GeS$_2$ (P2$_1$/c, no. 14), cell parameters taken from SiS$_2$ by HSE06 => calculated electronic band gap 3.35 eV [experiment: unstrained GeS2 (amorphous): optical gap 3.15 eV]
Pt2Pd3Si4 (P3m1), at 5 GPa by r2SCAN => volume change -3.498 %
Hf$_2$Te$_3$SeCl$_4$ (Cm, no. 8) by evGW0@r²SCAN => calculated electronic band gap 1.47 eV
MoCrNb$_4$B$_4$ (P4/m, no. 83), cell parameters taken from Nb$_4$CrCuB$_4$ by HSE06 => bulk modulus K 320 GPa
K2MgIBr3 (Immm), at 1.5 GPa by SCAN0 => calculated minimum direct energy gap 6.103 eV, 50th-percentile optical transition energy 10.28 eV
Al$_5$InAsSb$_5$ (P3m1, no. 156) by PBEsol => hole effective mass (harmonic mean over directions) 0.145 m_0
Mn$_2$Ag$_2$NiO$_6$ (R3, no. 146), at p = 2 GPa by rMS-RPBEl => magnetic moment 0.18 Bohr magnetons per atom
Al$_3$Cd$_4$CuBa$_2$ (P-4m2, no. 115) by r2SCAN => formation enthalpy -0.19 eV/atom